{"formula": "monoclinic hafnia", "sg": "#14", "case": "missing oxygen atom adjacent to a missing hafnium atom, charge -1, spin 1/2, on the O site with 3 Hf at a mean 2.08 Å, about C1 symmetry, nucleus: Hf with 7 O at 2.05 to 2.23 Å, 2.19 Å from the atom with the most spin", "xc": "HSE06", "remark": "this charge is never the stable one; the isotropic part lacks core polarization", "¹⁷⁷Hf HFC principal value A_ii (lowest in magnitude) [MHz]": -18.8, "¹⁷⁷Hf principal hyperfine coupling constant (middle by magnitude) [MHz]": -19.0, "¹⁷⁷Hf HFC principal value A_ii (greatest in magnitude) [MHz]": -19.6}
{"formula": "gaseous InF3(thf)", "case": "name: trifluoro(tetrahydrofuran)indium", "xc": "binary-encounter-Bethe (BEB) theory on Hartree-Fock orbitals with an ωB97M-V threshold", "remark": "not checked against measurements", "total ionisation cross section σ_ion for 100 eV electrons [Å²]": 16.2, "total ionisation cross section σ_ion for 200 eV electrons [Å²]": 14.3, "total ionisation cross section σ_ion for 500 eV electrons [Å²]": 9.17, "total ionisation cross section σ_ion for 1000 eV electrons [Å²]": 5.77}